When the gas-phase reaction Hf(SiMe3)(NMe2)3 → Hf(NMe2)3 + SiMe3 is calculated with PBE0-D3(BJ), the initial-state Hf-Si bond length for the ligand that is lost is 2.746 angstrom, the cumulative Wiberg-Mayer bond order of the leaving ligand to the remaining fragment is 0.78, the relaxed force constant of the breaking bond is 105 N/m, the QTAIM charge of the leaving ligand in the reactant is -0.47 e and the non-ZPE-corrected dissociation energy to fragments in their unrelaxed geometries is 290 kJ/mol.